compound	space group	system	functional	remark	result
SrIr2In2	P4/nmm	-	PBEsol	without LO-TO splitting	top zone-centre optical mode 207 1/cm
Y<sub>6</sub>ZnSe<sub>5</sub>	C2/m	-	HSE06	-	density of states within about 0.4 eV of the Fermi energy 0.290 states/eV per atom
SrMoN3	P1	Nb substituting for Mo (site 1 of 2), 1 in 6	HSE06	-	a 3.687 angstrom; b 6.318 angstrom; c-axis lattice parameter 6.653 angstrom; ⟨d<sub>NN</sub>⟩ (dopant site, 5-fold coordination) 2.006 angstrom; relative change in volume per atom 1.831 %
Mg<sub>2</sub>MnI<sub>6</sub>	P-31m	-	r2SCAN	doubtful: it includes the strain energy of another functional's geometry	E<sub>form</sub> -1.25 eV per atom
TaWN2	P3m1	(11-20) surface, 7.5 Å film	HSE03	doubtful: the gap is so narrow that the bands may be crossed or inverted	calculated electronic band gap 0.11 eV
BaCdOSe	P63mc	-	r2SCAN+D4	-	calculated maximum gap around the Fermi energy 2.140 eV; calculated occupied-unoccupied gap 2.140 eV
Ca<sub>2</sub>LaAl<sub>9</sub>	R-3m	Hf-on-Ca substitution, 1 in 8	HSE06	-	substitution energy 0.45 eV
HfZrGa2	I-4m2	(001) surface, 10.1 Å film	PBEsol	-	density of states within about 0.2 eV of the Fermi energy 0.460 states/eV per atom